{"compound": "fluorinated m-HfO₂(001) with 7.6 bridging F/nm²", "system": "surface Hf atom (bonded to 4 O and 2 F, and to O of the adsorbate; 1.0 Å below the adsorbate-free surface's top heavy atom) beside intact adsorbed HCOOH, coverage 0.95 per nm²", "method": "r²SCAN ΔSCF on r²SCAN+rVV10 geometries", "remark": "its lab check passed, but had no case like this; one of several forms of this termination; the surface is metastable, as it has a lower form; its calibration, in a metal, may not carry over; less sure for a transition metal in a compound", "Hf 4f7/2 core ionization energy (relative to the vacuum level of the surface with no adsorbate, calibrated using one experimental peak) [eV]": 22.90}